First-principles data

Formula	System	Theory	Remark	0 K dissociation energy [eV]
gas-phase dissociation Co(NH2)(chd)⁺ → Co(NH2) + chd⁺	chd: 1,3-cyclohexadiene	ωB97M-V//ωB97X-D3(BJ)	not checked against measurements; a ground state's spin is unsure; spin-contaminated	3.19
dissociation of gas-phase SiHFClBr⁺ into SiFClBr⁺ and H	-	ωB97M-V//ωB97X-D3(BJ)	not checked against measurements	0.98
gas-phase dissociation TiCp(NMe2)3⁺ → TiCp(NMe2)2 + NMe2⁺	-	ωB97M-V//ωB97X-D3(BJ)	not checked against measurements; a ground state's spin is unsure; the ion is taken intact, though it has a lower isomer	4.87
RuCl₃Br⁺ → Br⁺ + RuCl₃ in the gas phase	-	ωB97M-V//ωB97X-D3(BJ)	not checked against measurements	3.88
dissociation of gas-phase OsI₃⁺ into OsI₂⁺ and I	-	ωB97M-V//ωB97X-D3(BJ)	not checked against measurements	2.49
gas-phase fragmentation of the NbCl₃⁻ anion to Cl⁻ and neutral NbCl₂	-	ωB97M-V//ωB97X-D3(BJ)	not checked against measurements	2.90
the gas-phase dissociation CuCp(PMe3)⁺ → Cu(PMe3) + Cp⁺	-	ωB97M-V//ωB97X-D3(BJ)	not checked against measurements	5.22
gas-phase dissociation SiH2(SiMe3)⁻ → SiH(SiMe3) + H⁻	-	ωB97M-V//ωB97X-D3(BJ)	not checked against measurements	3.89
gas-phase dissociation Si(iPr)F2⁺ → SiF2 + iPr⁺	-	ωB97M-V//ωB97X-D3(BJ)	not checked against measurements	1.27
gas-phase dissociation Ge(vinyl)2⁻ → Ge(vinyl) + C2H3⁻	-	ωB97M-V//ωB97X-D3(BJ)	not checked against measurements	3.44
the gas-phase dissociation [(NbCl5)2]⁻ → NbCl5⁻ + NbCl5	-	ωB97M-V//ωB97X-D3(BJ)	not checked against measurements	1.15
P + H⁻ dissociation channel of gas-phase PH⁻	-	ωB97M-V//ωB97X-D3(BJ)	not checked against measurements	3.36
gas-phase dissociation GeH3(iPr)⁺ → GeH3 + iPr⁺	-	ωB97M-V//ωB97X-D3(BJ)	not checked against measurements	1.28
the gas-phase dissociation SiCl2(NiPr2)⁺ → SiCl2⁺ + NiPr2	-	ωB97M-V//ωB97X-D3(BJ)	not checked against measurements	5.38
the gas-phase dissociation tBu-dad⁺ → (CH3)3CNCHCHNC(CH2)(CH3)2⁺ (rearranged) + H	parent molecule: 1,4-di-tert-butyl-1,4-diazabutadiene	ωB97M-V//ωB97X-D3(BJ)	not checked against measurements; the ion is at best metastable	0.47
FeBr₂⁺ → Br⁺ + FeBr in the gas phase	-	ωB97M-V//ωB97X-D3(BJ)	not checked against measurements; a ground state's spin is unsure	5.80
[HSCH₂CH₂SH]⁻ (loose complex) → H⁻ + HSCHCH₂SH in the gas phase	parent molecule: 1,2-ethanedithiol	ωB97M-V//ωB97X-D3(BJ)	not checked against measurements; the ion is at best metastable	2.88
CF₃CH₂CHF₂⁺ → F⁺ + CF₃CH₂CHF in the gas phase	parent molecule: 1,1,1,3,3-pentafluoropropane	ωB97M-V//ωB97X-D3(BJ)	not checked against measurements; the ion is at best metastable	10.56
gas-phase dissociation CuH(vtms)⁻ → Cu(vtms)⁻ (as loosely held pieces) + H	vtms: vinyltrimethylsilane	ωB97M-V//ωB97X-D3(BJ)	not checked against measurements	3.03
bond cleavage in isolated Co(PF₃)₃⁻ giving Co(PF₃)₂ + PF₃⁻	-	ωB97M-V//ωB97X-D3(BJ)	not checked against measurements; the double hybrid and the other functionals disagree	3.97
removal of one neutral chlorine atom from a free, rearranged MoCl₅(OH)⁺ ion to leave MoCl₄(OH)⁺	-	ωB97M-V//ωB97X-D3(BJ)	not checked against measurements	1.48
gas-phase dissociation SiH3CH2SiH2Me⁺ → CH3SiH2CH2SiH2⁺ (rearranged) + H	parent molecule: 1,3-disilabutane	ωB97M-V//ωB97X-D3(BJ)	not checked against measurements	0.47
bond cleavage in isolated Mo(OAc)₃⁻ giving Mo(OAc)₂ + OAc⁻	-	ωB97M-V//ωB97X-D3(BJ)	not checked against measurements	1.73
anion dissociation (PtOF₂⁻ → PtOF⁻ + F, gas phase)	-	ωB97M-V//ωB97X-D3(BJ)	not checked against measurements	2.93